Calculated properties

La4CrGa12 (Im-3m) | r2SCAN | computed band gap 0.00 eV
TiTaMn2Ir2Al2 (P-4m2) | r2SCAN | nearest neighbours (Ir–Al) 2.60 Å | nearest neighbours (Ti–Ir) 2.60 Å | nearest neighbours (Mn–Al) 2.61 Å | nearest neighbours (Ti–Mn) 2.61 Å | nearest neighbours (Ta–Mn) 2.62 Å
VNiRuPt (Pmmm) | r2SCAN | interband ε2 (3 eV) 28 | interband ε2 (5 eV) 6.7
MgPtIn5 (P4/mmm) | r2SCAN | unscreened plasma energy of free electrons 6.72 eV | least unscreened plasma energy over polarisations 6.41 eV | lowest plasmon 11.79 eV | plasmonic quality −ε1/ε2 at 633 nm 1.3 | sunlight absorbed by an opaque piece 19 % | daylight through a 10 nm film 17 %